Simulation summary

With PBEsol ΔSCF on r2SCAN+rVV10 geometries, we obtain for a surface O atom (bonded to 3 Hf, and to Si of the adsorbate; 1.4 Å below the adsorbate-free surface's top heavy atom) beside intact adsorbed SiH3(NEt2) on hydroxylated monoclinic HfO2 (-111) facet with 2.3 terminal OH and 2.3 μ-OH groups per nm² (surface coverage 0.76 nm⁻²) (remark: its lab check passed, but had no case like this) a binding energy Eb of the oxygen 1s level with respect to the vacuum level of the surface without adsorbates (calibrated to one measured line) of 535.81 eV and an oxygen 1s core-electron binding energy shift (ΔCEBE) from the same level in the substrate of 0.47 eV. With r2SCAN ΔSCF on r2SCAN+rVV10 geometries, we obtain for a surface O atom (bonded to 2 H and Ga; donating 2 H bonds to O; 0.5 Å below the adsorbate-free surface's top heavy atom) beside the adsorbed product of the step O-GaMe2* → O-Ga(CH2)* + CH4 (earlier: GaMe3 binds at O-H and loses Me as CH4) on hydroxylated (010) face of beta-Ga2O3 bearing 5.8 terminal and 5.8 bridging OH groups per square nanometer (surface coverage 0.73 nm⁻²) (remark: its lab check passed, but had no case like this; the product may have lower forms) a binding energy Eb of the oxygen 1s level with respect to the vacuum level of the surface without adsorbates (calibrated to one measured line) of 537.85 eV, an oxygen 1s core-electron binding energy shift (ΔCEBE) from the same level in the substrate of 2.11 eV, an initial-state O 1s chemical shift referenced to the substrate signal of 0.83 eV and an O 1s final-state shift vs. the substrate line of 1.28 eV.